{"formula": "otherwise H-passivated Si(001)-(2×1) surface", "case": "band of the rock of BH2 bonded to Ge and Si (one mode per cell) at the reacting site after the step BH3(g) → BH2* + H* (at the two atoms of one dimer (bare Si and bare Ge)), slab model with a cell area of 2.4 nm²", "xc": "r2SCAN+rVV10", "remark": "the product may have lower forms", "contribution of the assigned motion to the band [%]": 75}
{"formula": "β-Si3N4(0001) with 6.0 NH2/nm² and 6.0 NH/nm²", "case": "band of the rock of NH2 bonded to Si (the highest in wavenumber of 3 such; one mode per cell) at the reacting site after the step N-H* + Hf(NMe2)4 → N-Hf(NMe2)3* + HNMe2, slab model with a cell area of 1.5 nm²", "xc": "r2SCAN+rVV10", "remark": "the product may have lower forms", "contribution of the assigned motion to the band [%]": 67}
{"formula": "AlN(0001), with OH on three in four of the top Al atoms and H2O on the rest", "case": "band of the rock of OH2 bonded to Al (3 modes per cell), 1.0 nm² cell", "xc": "r2SCAN+rVV10", "remark": "the slab has an unscreened polarization field; noisy force constants", "contribution of the assigned motion to the band [%]": 75}
{"formula": "hydroxylated monoclinic HfO2(-111) slab carrying 2.3 bridging and 2.3 terminal OH groups per square nanometer", "case": "band of the skeletal bend at N bonded to two C, Hf and Si (mixed with the skeletal bend at Si bonded to two C, N and O; one mode per cell) at the reacting site after the step O-H* + SiMe2(NMe2)2 → O-SiMe2(NMe2)* + HNMe2, slab model with a cell area of 1.3 nm²", "xc": "r2SCAN+rVV10", "remark": "the product may have lower forms", "contribution of the assigned motion to the band [%]": 37}
{"formula": "α-cristobalite SiO2(101) with 4.9 single silanols per nm²", "case": "band of the rock of CH3 bonded to C (mixed with the rock of CH2 bonded to C and N; the 3rd highest in wavenumber of 3 such; one mode per cell) at the reacting site after the step O-H* + Hf(NEtMe)4 → O-Hf(NEtMe)3* + HNEtMe, 1.6 nm² cell", "xc": "r2SCAN+rVV10", "remark": "the product may have lower forms", "contribution of the assigned motion to the band [%]": 46}
{"formula": "hydroxylated α-Al2O3(0001), with 15.3 bridging OH per nm²", "case": "band of the Al-O stretch of OH bonded to two Al (mixed with the bend of OH bonded to two Al; motion of the slab's own bonds; the higher in wavenumber of 2 such; one mode per cell) at the reacting site after the step O-H* + MoOCl4 → O-MoOCl3* + HCl, 1.4 nm² cell", "xc": "r2SCAN+rVV10", "remark": "the product may have lower forms; less sure, as it couples to atoms that were held", "contribution of the assigned motion to the band [%]": 45}
{"formula": "bare germanium (001) surface with a 2×1 reconstruction", "case": "band of the wag of SiH2 bonded to Ge and Si (mixed with the twist of SiH2 bonded to Ge and Si; one mode per cell) at the reacting site after the step Si2H6(g) → Si2H5* + H* (at neighbouring atoms of two dimers in one row (bare Ge and bare Ge)), slab model with a cell area of 2.6 nm²", "xc": "r2SCAN+rVV10", "remark": "the product may have lower forms", "contribution of the assigned motion to the band [%]": 60}